Calculated properties

With DFT-r2SCAN, we obtain for Sc3AuAl3Sn2 (space group P-62m) an interband ε_2 averaged over 800–2500 nm of 25.
With DFT-r2SCAN, we obtain for Mn4AlGeC2 (space group P-6m2) an interband ε_2 averaged over 800–2500 nm of 28.
With DFT-r2SCAN, we obtain for SrTaGe3 (space group P63/mmc) an interband ε_2 averaged over 800–2500 nm of 25.
Calculations on PbTaS₂ (space group No. 194) with DFT-r2SCAN yield an interband ε_2 averaged over 800–2500 nm of 9.4.
Calculations on Mg₄Ir₂GeSi (space group No. 187) with DFT-r2SCAN yield an interband ε_2 averaged over 800–2500 nm of 9.5.
With DFT-r2SCAN, we obtain for MgPd₄PtAs (space group No. 123) an interband ε_2 averaged over 800–2500 nm of 38.
With DFT-r2SCAN, we obtain for V4Mn3Ni (space group Pmmm) an interband ε_2 averaged over 800–2500 nm of 28.
Calculations on Y2Cu4InGe3 (space group P-4m2) with DFT-r2SCAN yield an interband ε_2 averaged over 800–2500 nm of 27.
With DFT-r2SCAN, we obtain for Sc₃NiRu₂ (space group No. 65) an interband ε_2 averaged over 800–2500 nm of 30.
Calculations on Zr₃Pt₂AuZn₃ (space group No. 189) with DFT-r2SCAN yield an interband ε_2 averaged over 800–2500 nm of 33.
Calculations on SrCuAlSi₂ (space group No. 119) with DFT-r2SCAN yield an interband ε_2 averaged over 800–2500 nm of 13.
Calculations on Ca3PtAl3Sn2 (space group P-62m) with DFT-r2SCAN yield an interband ε_2 averaged over 800–2500 nm of 19.
With DFT-r2SCAN, we obtain for Hf₂Ni₃Zn₂ (space group No. 166) an interband ε_2 averaged over 800–2500 nm of 36.
Calculations on ZnGa₂Al₄ (space group No. 166) with DFT-r2SCAN yield an interband ε_2 averaged over 800–2500 nm of 80.
With DFT-r2SCAN, we obtain for Ba₃InAlGe₂ (space group No. 44) an interband ε_2 averaged over 800–2500 nm of 9.9.
Calculations on Mg2Pd5Au2 (space group C2/m) with DFT-r2SCAN yield an interband ε_2 averaged over 800–2500 nm of 40.